Calculated properties

| formula | case | functional | remark | result |
|---|---|---|---|---|
| α-cristobalite SiO2(101) with 4.9 single silanols per nm² | reaction O-Hf(C5H5)(NMe2)2* + MeOH → O-Hf(C5H5)(NMe2)(OMe)* + HNMe2 (co-reactant's ligand exchange; following O-H* + HfCp(NMe2)3 → O-Hf(C5H5)(NMe2)2* + HNMe2; the grafted Hf is bonded to one O of the surface), 1.63 nm² cell | r²SCAN+rVV10 | this method missed its lab check on barriers; a higher saddle may lie on the way; a lower path may exist; the saddle covers only part of the step | ΔE‡ (from the adsorbed state) 0.54 eV; apparent activation energy (TS relative to the separated reactants) -0.30 eV; Eb,rev referenced to the adsorbed products 0.48 eV |
| bare Si(100), with buckled dimers (p(2×2)) | reaction ZrCl4 → ZrCl3* + Cl* (dissociative adsorption), 1.18 nm² cell | HSE06-D3(BJ)//r²SCAN+rVV10 | r2SCAN+rVV10 missed its lab check on barriers; a higher saddle may lie on the way; the saddle covers only a later part of the step | intrinsic activation energy (adsorbed state to transition state) -0.02 eV; ΔE‡ relative to separated reactants -1.92 eV; reverse barrier 0.06 eV; overall ΔE‡ (greatest rise from any state to any that follows it) 0.00 eV |
| Si0.5Ge0.5(100) (2×1) reconstruction with one F on each atom of the dimers | etch step F2(g) → F (on its neighbour Si and a further Si) + F (on its neighbour Si), with the surface's Si-Si parted (the first reaction of F2 near the Ge-Si dimer bond of (*Si)2(*SiF)GeF), starting geometry around one Ge atom: Ge-F bond of 1.74 Å, Ge-Si bonds of 2.40, 2.41 and 2.46 Å, in a cell of 1.22 nm² | HSE06-D3(BJ)//r²SCAN+rVV10 with a ωB97M-V cluster correction | r2SCAN+rVV10 missed its lab check on barriers; another bond may react more easily; one random arrangement of the alloy; the saddle may be that of another motion | barrier height measured from the adsorbed state 0.08 eV; energy of the transition state relative to the isolated reactants 0.03 eV; reverse barrier 6.46 eV; Ea,overall (largest rise from any state to a later one) 0.08 eV |
| β-phase Si3N4(0001) with surface group densities of 6.0 nm⁻² (NH2) and 6.0 nm⁻² (NH) | reaction N-SiHCl2* + NH3 → N-SiHCl(NH2)* + HCl (co-reactant's ligand exchange; following N-H* + SiHCl3 → N-SiHCl2* + HCl; the grafted Si is bonded to one NH of the surface), surface supercell of 1.50 nm² | ωB97M-V//r²SCAN+rVV10 with a CCSD(T) cluster correction | r2SCAN+rVV10 missed its lab check on barriers | ΔE‡ (from the adsorbed state) 0.52 eV; apparent activation energy (TS relative to the separated reactants) 0.18 eV; energetic span of the reaction path, desorption included (largest rise from any state to a later one) 0.77 eV |